Computed values

Formula; Space group; Theory; Result
YRh8P2; C2/m, no. 12; DFT-r2SCAN; "per-atom electron population of the occupied Y(4d) states 2.0; centre of gravity of the occupied Y 4d states with respect to the Fermi energy -2.78 eV; per-atom electron population of the occupied Rh(4d) states 8.2; centre of gravity of the occupied Rh 4d states with respect to the Fermi energy -2.74 eV; per-atom electron population of the occupied P(3p) states 3.3; centre of gravity of the occupied P 3p states with respect to the Fermi energy -5.52 eV"
Hf4TiZn3; P4/mmm, no. 123; DFT-r2SCAN; "per-atom electron population of the occupied Hf(5d) states 3.4; centre of gravity of the occupied Hf 5d states with respect to the Fermi energy -1.73 eV; per-atom electron population of the occupied Ti(3d) states 2.9; centre of gravity of the occupied Ti 3d states with respect to the Fermi energy -1.05 eV; per-atom electron population of the occupied Zn(3d) states 9.9; centre of gravity of the occupied Zn 3d states with respect to the Fermi energy -7.30 eV"
Y3Mg2Ga; P-3m1, no. 164; DFT-r2SCAN; "per-atom electron population of the occupied Y(4d) states 2.3; centre of gravity of the occupied Y 4d states with respect to the Fermi energy -1.30 eV; per-atom electron population of the occupied Ga(4s) states 1.3; centre of gravity of the occupied Ga 4s states with respect to the Fermi energy -6.15 eV; per-atom electron population of the occupied Ga(4p) states 2.7; centre of gravity of the occupied Ga 4p states with respect to the Fermi energy -1.73 eV"
MnIr3Ga2; Cmmm, no. 65; DFT-r2SCAN; "per-atom electron population of the occupied Ga(4p) states 2.3; centre of gravity of the occupied Ga 4p states with respect to the Fermi energy -5.17 eV"
CsLiGeP2; C2/m, no. 12; r2SCAN+rVV10; "per-atom electron population of the occupied Cs(5p) states 5.9; normalized first moment of the occupied Cs 5p projected density of states about the VBM -9.56 eV; per-atom electron population of the occupied Ge(4s) states 1.3; normalized first moment of the occupied Ge 4s projected density of states about the VBM -9.80 eV; per-atom electron population of the occupied Ge(4p) states 2.4; per-atom electron population of the occupied P(3p) states 4.1"
HfNb2Al2; P4/mbm, no. 127; DFT-r2SCAN; "per-atom electron population of the occupied Hf(5d) states 2.9; centre of gravity of the occupied Hf 5d states with respect to the Fermi energy -1.48 eV; per-atom electron population of the occupied Nb(4d) states 4.4; centre of gravity of the occupied Nb 4d states with respect to the Fermi energy -1.55 eV; per-atom electron population of the occupied Al(3p) states 2.2; centre of gravity of the occupied Al 3p states with respect to the Fermi energy -2.39 eV"
Sc5Pd6Ag; Immm, no. 71; DFT-r2SCAN; "per-atom electron population of the occupied Sc(3d) states 1.7; centre of gravity of the occupied Sc 3d states with respect to the Fermi energy -2.53 eV; per-atom electron population of the occupied Pd(4d) states 9.3; centre of gravity of the occupied Pd 4d states with respect to the Fermi energy -3.58 eV; per-atom electron population of the occupied Ag(4d) states 9.8; centre of gravity of the occupied Ag 4d states with respect to the Fermi energy -4.88 eV"
YGa3; R-3m; DFT-r2SCAN; "per-atom electron population of the occupied Y(4d) states 2.3; centre of gravity of the occupied Y 4d states with respect to the Fermi energy -2.57 eV; per-atom electron population of the occupied Ga(4s) states 1.1; centre of gravity of the occupied Ga 4s states with respect to the Fermi energy -6.22 eV; per-atom electron population of the occupied Ga(4p) states 2.0; centre of gravity of the occupied Ga 4p states with respect to the Fermi energy -3.42 eV"
NaGaS3; P21, no. 4; DFT-r2SCAN; "per-atom electron population of the occupied Ga(4s) states 1.0; normalized first moment of the occupied Ga 4s projected density of states about the VBM -7.63 eV; per-atom electron population of the occupied Ga(4p) states 1.7; per-atom electron population of the occupied S(3p) states 4.6; normalized first moment of the occupied S 3p projected density of states about the VBM -2.67 eV"
CrB-type ThCo; -; DFT-r2SCAN; "per-atom electron population of the occupied Th(6d) states 3.0; centre of gravity of the occupied Th 6d states with respect to the Fermi energy -2.32 eV; per-atom electron population of the occupied Th(5f) states 0.6; centre of gravity of the occupied Th 5f states with respect to the Fermi energy -1.53 eV; per-atom electron population of the occupied Co(3d) states 7.9; centre of gravity of the occupied Co 3d states with respect to the Fermi energy -1.71 eV"
CaAu2Al; R-3m, no. 166; DFT-r2SCAN; "per-atom electron population of the occupied Au(5d) states 9.7; centre of gravity of the occupied Au 5d states with respect to the Fermi energy -5.10 eV; per-atom electron population of the occupied Al(3p) states 2.8; centre of gravity of the occupied Al 3p states with respect to the Fermi energy -3.20 eV"
Rb2CuFeSe4; Fddd, no. 70; r2SCAN+rVV10; "per-atom electron population of the occupied Rb(4p) states 6.0; centre of gravity of the occupied Rb 4p states with respect to the Fermi energy -10.73 eV; per-atom electron population of the occupied Cu(3d) states 9.6; centre of gravity of the occupied Cu 3d states with respect to the Fermi energy -2.68 eV; per-atom electron population of the occupied Fe(3d) states 6.4; centre of gravity of the occupied Fe 3d states with respect to the Fermi energy -3.63 eV"
FePt4Cu3; P4/mmm; DFT-r2SCAN; "per-atom electron population of the occupied Fe(3d) states 6.4; centre of gravity of the occupied Fe 3d states with respect to the Fermi energy -3.97 eV; per-atom electron population of the occupied Pt(5d) states 9.1; centre of gravity of the occupied Pt 5d states with respect to the Fermi energy -3.26 eV; per-atom electron population of the occupied Cu(3d) states 9.7; centre of gravity of the occupied Cu 3d states with respect to the Fermi energy -2.39 eV"
La2YbNiPt2Pb3; Amm2, no. 38; DFT-r2SCAN; "per-atom electron population of the occupied La(5d) states 2.1; centre of gravity of the occupied La 5d states with respect to the Fermi energy -2.56 eV; per-atom electron population of the occupied La(4f) states 0.2; centre of gravity of the occupied La 4f states with respect to the Fermi energy -1.92 eV; per-atom electron population of the occupied Yb(5d) states 1.8; centre of gravity of the occupied Yb 5d states with respect to the Fermi energy -3.45 eV"
Ba2MgAg3Sb4; P-4m2, no. 115; r2SCAN+rVV10; "per-atom electron population of the occupied Ba(5p) states 6.0; centre of gravity of the occupied Ba 5p states with respect to the Fermi energy -14.17 eV; per-atom electron population of the occupied Ag(4d) states 9.8; centre of gravity of the occupied Ag 4d states with respect to the Fermi energy -5.19 eV; per-atom electron population of the occupied Sb(5s) states 1.8; centre of gravity of the occupied Sb 5s states with respect to the Fermi energy -9.52 eV"
Ce4GePo3; I4/mmm, no. 139; r2SCAN+rVV10; "per-atom electron population of the occupied Ge(4p) states 3.1; centre of gravity of the occupied Ge 4p states with respect to the Fermi energy -1.54 eV; per-atom electron population of the occupied Po(6p) states 4.3; centre of gravity of the occupied Po 6p states with respect to the Fermi energy -3.71 eV"
Cs2AgPdCl5; P4/mmm, no. 123; r2SCAN+rVV10; "per-atom electron population of the occupied Cs(5p) states 6.0; normalized first moment of the occupied Cs 5p projected density of states about the VBM -7.19 eV; per-atom electron population of the occupied Ag(4d) states 9.8; normalized first moment of the occupied Ag 4d projected density of states about the VBM -2.61 eV; per-atom electron population of the occupied Pd(4d) states 8.8; normalized first moment of the occupied Pd 4d projected density of states about the VBM -1.87 eV"
MoAt3; P63/mcm; r2SCAN+rVV10; "per-atom electron population of the occupied Mo(4d) states 5.0; normalized first moment of the occupied Mo 4d projected density of states about the VBM -2.02 eV; per-atom electron population of the occupied At(6p) states 5.1; normalized first moment of the occupied At 6p projected density of states about the VBM -2.23 eV"
C10H18O4; P-1, no. 2; r2SCAN+rVV10; "per-atom electron population of the occupied C(2p) states 2.8; normalized first moment of the occupied C 2p projected density of states about the VBM -4.15 eV; per-atom electron population of the occupied H(1s) states 0.7; normalized first moment of the occupied H 1s projected density of states about the VBM -4.25 eV; per-atom electron population of the occupied O(2p) states 4.4; normalized first moment of the occupied O 2p projected density of states about the VBM -3.53 eV"
PtSbSe; P213, no. 198; DFT-r2SCAN; "per-atom electron population of the occupied Se(4p) states 4.4; centre of gravity of the occupied Se 4p states with respect to the Fermi energy -4.39 eV"
ordered AgTe0.5Se0.5; Cm, no. 8; r2SCAN+rVV10; "per-atom electron population of the occupied Ag(4d) states 9.9; centre of gravity of the occupied Ag 4d states with respect to the Fermi energy -4.48 eV; per-atom electron population of the occupied Te(5s) states 1.8; centre of gravity of the occupied Te 5s states with respect to the Fermi energy -11.85 eV; per-atom electron population of the occupied Te(5p) states 4.3; centre of gravity of the occupied Te 5p states with respect to the Fermi energy -3.51 eV"
Heusler ScNi2Al; -; DFT-r2SCAN; "per-atom electron population of the occupied Sc(3d) states 2.0; centre of gravity of the occupied Sc 3d states with respect to the Fermi energy -2.55 eV; per-atom electron population of the occupied Ni(3d) states 8.9; centre of gravity of the occupied Ni 3d states with respect to the Fermi energy -2.11 eV; per-atom electron population of the occupied Al(3p) states 2.6; centre of gravity of the occupied Al 3p states with respect to the Fermi energy -3.16 eV"
BiMg2IrO8; Cmmm, no. 65; DFT-r2SCAN; "per-atom electron population of the occupied O(2p) states 5.0; centre of gravity of the occupied O 2p states with respect to the Fermi energy -2.87 eV"
Al2PuCmO6; Cm, no. 8; r2SCAN+U; "per-atom electron population of the occupied Al(3p) states 0.6; normalized first moment of the occupied Al 3p projected density of states about the VBM -6.37 eV; per-atom electron population of the occupied Pu(6d) states 1.2; normalized first moment of the occupied Pu 6d projected density of states about the VBM -5.24 eV; per-atom electron population of the occupied Pu(5f) states 5.2; normalized first moment of the occupied Pu 5f projected density of states about the VBM -1.12 eV"
Rb2GaPuCl6; P21/c, no. 14; r2SCAN+U; "per-atom electron population of the occupied Rb(4p) states 6.0; normalized first moment of the occupied Rb 4p projected density of states about the VBM -10.14 eV; per-atom electron population of the occupied Ga(4s) states 1.9; normalized first moment of the occupied Ga 4s projected density of states about the VBM -2.96 eV; per-atom electron population of the occupied Ga(4p) states 0.8; per-atom electron population of the occupied Pu(6d) states 1.8"
K2TlAsF6; P1, no. 1; DFT-r2SCAN; "per-atom electron population of the occupied As(4s) states 1.6; normalized first moment of the occupied As 4s projected density of states about the VBM -7.19 eV; per-atom electron population of the occupied As(4p) states 1.4; normalized first moment of the occupied As 4p projected density of states about the VBM -4.92 eV; per-atom electron population of the occupied F(2p) states 5.6; normalized first moment of the occupied F 2p projected density of states about the VBM -3.45 eV"
K2Cu2MnCl6; C2/m, no. 12; r2SCAN+U+rVV10; "per-atom electron population of the occupied Cl(3p) states 5.7; normalized first moment of the occupied Cl 3p projected density of states about the VBM -3.79 eV"
FeRuIr2; P4/mmm, no. 123; DFT-r2SCAN; "per-atom electron population of the occupied Fe(3d) states 6.5; centre of gravity of the occupied Fe 3d states with respect to the Fermi energy -3.61 eV; per-atom electron population of the occupied Ru(4d) states 7.2; centre of gravity of the occupied Ru 4d states with respect to the Fermi energy -3.32 eV; per-atom electron population of the occupied Ir(5d) states 7.9; centre of gravity of the occupied Ir 5d states with respect to the Fermi energy -3.73 eV"
Ta3Ag; Cmmm; DFT-r2SCAN; "per-atom electron population of the occupied Ta(5d) states 4.1; centre of gravity of the occupied Ta 5d states with respect to the Fermi energy -1.83 eV; per-atom electron population of the occupied Ag(4d) states 9.7; centre of gravity of the occupied Ag 4d states with respect to the Fermi energy -5.23 eV"
Cu2TeI4; I4/m, no. 87; r2SCAN+rVV10; "per-atom electron population of the occupied I(5p) states 5.2; normalized first moment of the occupied I 5p projected density of states about the VBM -3.08 eV"
Sc5Sn2Sb; I4/mcm, no. 140; DFT-r2SCAN; "per-atom electron population of the occupied Sc(3d) states 1.9; centre of gravity of the occupied Sc 3d states with respect to the Fermi energy -1.48 eV; per-atom electron population of the occupied Sn(5s) states 1.4; centre of gravity of the occupied Sn 5s states with respect to the Fermi energy -7.81 eV; per-atom electron population of the occupied Sn(5p) states 3.3; centre of gravity of the occupied Sn 5p states with respect to the Fermi energy -2.52 eV"
cryolite-type sodium hexafluoromanganate(III); -; r2SCAN+U; "per-atom electron population of the occupied Mn(3d) states 4.7; normalized first moment of the occupied Mn 3d projected density of states about the VBM -3.84 eV; per-atom electron population of the occupied F(2p) states 5.7; normalized first moment of the occupied F 2p projected density of states about the VBM -3.64 eV"